Computed values

Task: estimate the HSE06 on r2SCAN geometries result for a Ga atom (bonded to 4 O; 3.68 Å from the defect) at an O vacancy holding two H (charge 0; as two H on metals; the missing O was bonded to 2 In, 1 Ga and 1 Zn; nearest metals Ga at 1.7 Å, Zn at 2.1 Å, In at 2.5 Å, In at 2.8 Å and Ga at 2.9 Å) in amorphous InGaZnO4 of low density (5.53 g/cm³) (remark: such values missed their lab check; a learned potential made the glass).
Answer: quadrupole coupling C_Q of ⁷¹Ga -8.1 MHz